Calculated properties

When neutral antisite vanadium on the Zr sublattice in ZrV4W (space group F-43m) (periodic cell with 24 atoms) is calculated with optB86b-vdW, the density of states within about 0.4 eV of the Fermi level is 1.237 states/eV per atom. When neutral interstitial H in Cs2IrPdO6 (space group P-3m1) (periodic cell with 30 atoms) is calculated with vdW-DF-C09 (remark: not the ground state), the net spin moment of the cell is 7.998 μB and the largest spin moment on one atom is 1.260 μB. We ran AM05 on As substituting for Se in a sheet of Ga4TeSeS2 (1 in 4) and found that its net spin moment of the cell is 1 μB and its largest spin moment on one atom is 0.400 μB. We ran GGA-PBEsol on a neutral Sc-on-Sn antisite (5-fold site) in Ba2ScPd4Sn3 (space group P-4m2) (30-atom cell, from the pure elements) and found that its formation energy is 0.68 eV.